Simulation summary

Ru(chd)(CO)3 adsorbed on Ru(10-15) precovered with 5.9 NH per nm², 1.69 nm² cell, chd: 1,3-cyclohexadiene by r²SCAN+rVV10//rev-vdW-DF2 (remark: the same calculation in rev-vdW-DF2 missed its lab check on clean surfaces; the layer rearranges into a higher form than its reference, and a lower one may exist; an adsorbed state may be short-lived; it may split as it lands; the search may have missed a lower arrangement of the layer; it binds differently on the clean surface) → shift in adsorption energy vs. the clean surface (positive if weaker) 1.85 eV
CH$_3$CH$_2$OH adsorbed on the (110) face of molybdenum with an existing adlayer of 2.3 acac/nm², 1.75 nm² cell, acac: acetylacetonate by r²SCAN+rVV10//rev-vdW-DF2 (remark: the same calculation in rev-vdW-DF2 missed its lab check on clean surfaces; the layer has a lower arrangement that the search missed; the clean surface's cell may differ in width) → shift in adsorption energy vs. the clean surface (positive if weaker) -0.08 eV
MeCp-precovered Ir(111) (1.9 ligands/nm²) with adsorbed H$_2$O$_2$, 1.61 nm² cell by rev-vdW-DF2 (remark: this method missed its lab check on clean surfaces; the clean surface's cell may differ in width) → shift in adsorption energy vs. the clean surface (positive if weaker) -0.04 eV
SiH$_2$CH$_3$ on Ni/Si-terminated NiSi(111) + 1.3 iPr-amd/nm² precoverage, 1.54 nm² cell, iPr-amd: N,N'-diisopropylacetamidinate by RPBE//rev-vdW-DF2 (remark: the same calculation in rev-vdW-DF2 missed its lab check on clean surfaces; the clean surface's cell may differ in width) → shift in adsorption energy vs. the clean surface (positive if weaker) 0.57 eV
Rh(acac)(CO)$_2$* on Rh(111) with 15.9 Zn per nm² preadsorbed, 1.57 nm² cell, acac: acetylacetonate by RPBE//rev-vdW-DF2 (remark: the same calculation in rev-vdW-DF2 missed its lab check on clean surfaces; it binds differently on the clean surface) → shift in adsorption energy vs. the clean surface (positive if weaker) 1.13 eV